## Pd2Si [No. 189], Na diffusing by the vacancy mechanism, on Pd's site, paired with a vacancy of Pd, rich limits set by the pure elements or spontaneous vacancies, ignoring other compounds
r2SCAN results
remark: this method missed its lab check; diffusion in real samples may be far faster
activation energy of diffusion with equilibrium vacancies (Pd-rich): 2.64 eV
activation energy of diffusion with equilibrium vacancies (Si-rich): 1.60 eV

## AlTi2N [No. 194], Y diffusing by the vacancy mechanism, on Al's site, paired with a vacancy of Al
PBEsol on r2SCAN geometries results
remark: the same calculation in r2SCAN missed its lab check; an upper bound; diffusion in real samples may be far faster
activation energy of diffusion with equilibrium vacancies (against bulk Al): 3.58 eV

## W [No. 223], Os diffusing by the vacancy mechanism, on W's site, paired with a vacancy of W
RPBE on r2SCAN geometries results
remark: the same calculation in r2SCAN missed its lab check on differences between solutes
activation energy of diffusion with equilibrium vacancies: 6.63 eV
activation energy of diffusion at a fixed vacancy concentration: 3.16 eV

## TiSi2 [No. 63], Au diffusing by the vacancy mechanism, on Si's site, paired with a vacancy of Si, axes a < c < b, rich limits set by the pure elements or spontaneous vacancies, ignoring other compounds
r2SCAN results
remark: this method missed its lab check; diffusion in real samples may be far faster
activation energy of diffusion with equilibrium vacancies (Ti-rich): 1.26 eV
activation energy of diffusion with equilibrium vacancies (Si-rich): 1.97 eV

## RuAl [Pm-3m], Cd migration by the vacancy mechanism, on Al's site, paired with a vacancy of Al, rich limits set by the pure elements or spontaneous vacancies, ignoring other compounds
RPBE on r2SCAN geometries results
remark: the same calculation in r2SCAN missed its lab check; a structure wasn't relaxed in its final electronic state; an upper bound; the vacancy wasn't relaxed in its final electronic state; diffusion in real samples may be far faster
activation energy of diffusion with equilibrium vacancies (Ru-rich): 4.97 eV
activation energy of diffusion with equilibrium vacancies (Al-rich): 6.24 eV

## NbC [Fm-3m], Zn migration by the vacancy mechanism, on C's site, paired with a vacancy of C, rich limits set by the pure elements or spontaneous vacancies, ignoring other compounds
optB86b-vdW on r2SCAN geometries results
remark: the same calculation in r2SCAN missed its lab check; diffusion in real samples may be far faster
activation energy of diffusion with equilibrium vacancies (Nb-rich): 2.77 eV
activation energy of diffusion with equilibrium vacancies (C-rich): 2.89 eV

## V2N [No. 162], Au diffusing by the vacancy mechanism, on V's site, paired with a vacancy of V, rich limits set by the pure elements or spontaneous vacancies, ignoring other compounds
PBEsol on r2SCAN geometries results
remark: the same calculation in r2SCAN missed its lab check; diffusion in real samples may be far faster
activation energy of diffusion with equilibrium vacancies (V-rich): 5.24 eV
activation energy of diffusion with equilibrium vacancies (N-rich): 3.55 eV

## Ti [No. 194], Sb diffusing by the vacancy mechanism, on Ti's site, paired with a vacancy of Ti
PBEsol on r2SCAN geometries results
remark: the same calculation in r2SCAN missed its lab check on differences between solutes
activation energy of diffusion with equilibrium vacancies: 2.66 eV
activation energy of diffusion at a fixed vacancy concentration: 0.45 eV

## AlSc [No. 221], Ti diffusing by the vacancy mechanism, on Sc's site, paired with a vacancy of Sc, rich limits set by the pure elements or spontaneous vacancies, ignoring other compounds
PBEsol on r2SCAN geometries results
remark: the same calculation in r2SCAN missed its lab check; the whole cell distorts, so it may depend on the cell's size; diffusion in real samples may be far faster
activation energy of diffusion with equilibrium vacancies (Sc-rich): 3.00 eV
activation energy of diffusion with equilibrium vacancies (Al-rich): 2.06 eV

## Ni3Si [No. 221], Al diffusing by the vacancy mechanism, on Ni's site, paired with a vacancy of Ni, rich limits set by the pure elements or spontaneous vacancies, ignoring other compounds
r2SCAN results
remark: this method missed its lab check; an upper bound; diffusion in real samples may be far faster
activation energy of diffusion with equilibrium vacancies (Ni-rich): 2.58 eV
activation energy of diffusion with equilibrium vacancies (Si-rich): 2.00 eV

## RuTi [Pm-3m], In migration by the vacancy mechanism, on Ru's site, paired with a vacancy of Ru, rich limits set by the pure elements or spontaneous vacancies, ignoring other compounds
RPBE on r2SCAN geometries results
remark: the same calculation in r2SCAN missed its lab check; a structure wasn't relaxed in its final electronic state; an upper bound; diffusion in real samples may be far faster
activation energy of diffusion with equilibrium vacancies (Ru-rich): 6.28 eV
activation energy of diffusion with equilibrium vacancies (Ti-rich): 4.79 eV

## RuSi [No. 221], W diffusing by the vacancy mechanism, on Si's site, paired with a vacancy of Si, rich limits set by the pure elements or spontaneous vacancies, ignoring other compounds
PBEsol on r2SCAN geometries results
remark: the same calculation in r2SCAN missed its lab check; may not be converged with the cell's size; an upper bound; diffusion in real samples may be far faster
activation energy of diffusion with equilibrium vacancies (Ru-rich): 3.40 eV
activation energy of diffusion with equilibrium vacancies (Si-rich): 4.32 eV

## Ta2AlC [P63/mmc], Sc migration by the vacancy mechanism, starting from Sc on Al's site and a vacancy of Al, whose lowest pair has Sc moved to Ta's site
optB86b-vdW on r2SCAN geometries results
remark: the same calculation in r2SCAN missed its lab check; diffusion in real samples may be far faster
activation energy of diffusion with equilibrium vacancies (against bulk Al): 3.93 eV

## Al3Nb [No. 139], La diffusing by the vacancy mechanism, on Al's site, paired with a vacancy of Al, rich limits set by the pure elements or spontaneous vacancies, ignoring other compounds
optB86b-vdW on r2SCAN geometries results
remark: the same calculation in r2SCAN missed its lab check; diffusion in real samples may be far faster
activation energy of diffusion with equilibrium vacancies (Nb-rich): 2.94 eV
activation energy of diffusion with equilibrium vacancies (Al-rich): 3.50 eV

## AlMo3 [No. 223], W diffusing by the vacancy mechanism, on Mo's site, paired with a vacancy of Mo, rich limits set by the pure elements or spontaneous vacancies, ignoring other compounds
r2SCAN results
remark: this method missed its lab check; diffusion in real samples may be far faster
activation energy of diffusion with equilibrium vacancies (Mo-rich): 6.89 eV
activation energy of diffusion with equilibrium vacancies (Al-rich): 6.55 eV

## TaN [P-62m], Na migration by the vacancy mechanism, on Ta's site, paired with a vacancy of Ta, rich limits set by the pure elements or spontaneous vacancies, ignoring other compounds
optB86b-vdW on r2SCAN geometries results
remark: the same calculation in r2SCAN missed its lab check; may not be converged with the cell's size; diffusion in real samples may be far faster
activation energy of diffusion with equilibrium vacancies (Ta-rich): 7.30 eV
activation energy of diffusion with equilibrium vacancies (N-rich): 4.62 eV